Hf₂TaSSe₅ (Cm); HSE06+D3(BJ); density of states within about 0.2 eV of the Fermi level: 0.252 states/eV per atom
Co3NiCu2 (P-6m2); HISS (remark: doubtful: the cells may be in different spin or electronic states, so their differences needn't come from the stated change); density of states within about 0.2 eV of the Fermi level: 0.349 states/eV per atom; spin polarisation near the Fermi level: -42.93 %